compound & symmetry & system & functional & remark & result \\
\hline
Al$_{2}$CaSiO$_{6}$ & Cc & substitutional Li impurity at the Ca site, at the allowed chemical potentials that minimize its formation energy & r2SCAN with HSE06 band edges & further charges may be stable & defect formation energy of the +1 charge state for E$_{F}$ at the valence band edge 1.71 eV; defect formation energy of the 0 charge state for E$_{F}$ at the valence band edge 1.45 eV; defect formation energy of the -1 charge state for E$_{F}$ at the valence band edge 3.45 eV \\
Ru$_{3}$HfBa$_{4}$O$_{12}$(10$\bar{1}$1) surface & R$\bar{3}$m & terminated by a half-occupied layer of Hf over Ba, from the bulk band edges & HSE06 hybrid DFT & - & valence band maximum below the vacuum level 4.5 eV \\
monoclinic zirconium dioxide & - & substitutional Ge impurity at the Zr site adjacent to a substitutional C impurity at the O site & HSE06 hybrid DFT & the host may rearrange around C_O–Ge_Zr(+6); C_O–Ge_Zr(+6) may not be converged; shallow levels aren't counted & highest stable charge state q$_{max}$ 6 e \\
Y$_{5}$La$_{11}$O$_{24}$(001) surface & C2 & terminated by LaO$_{2}$ over Y$_{2}$O$_{2}$, LaO$_{2}$ and LaO$_{2}$, from the bulk band edges & HSE06 hybrid DFT & - & valence band maximum below the vacuum level 5.4 eV \\
BaHf4S8 & R-3m & (10-11) surface, ending in 2 S over 2 Hf & r2SCAN+rVV10 & - & E$_{vac}$ − E$_{F}$ 5.1 eV \\
stannite-type copper zinc germanium selenide & - & Zn vacancy defect, at the allowed chemical potentials that minimize its formation energy & r2SCAN with HSE06 band edges & further charges may be stable & defect formation energy of the 0 charge state for E$_{F}$ at the valence band edge 1.44 eV; defect formation energy of the -1 charge state for E$_{F}$ at the valence band edge 1.46 eV; defect formation energy of the -2 charge state for E$_{F}$ at the valence band edge 1.68 eV \\
Mn$_{2}$K$_{3}$O$_{8}$(10$\bar{1}$1) surface & R$\bar{3}$m & terminated by K over K and O and, on the other side, terminated by K over O & r2SCAN meta-GGA & - & mean surface excess energy per unit area 0.29 J/m2; isotropic part of the mean tensile surface stress 0.1 N/m \\
chalcopyrite CuGaSe2 & I-42d & Cu vacancy, in the growth that favours it most & r2SCAN with HSE06 band edges & - & energy of defect formation with the Fermi level at the gap centre -0.30 eV \\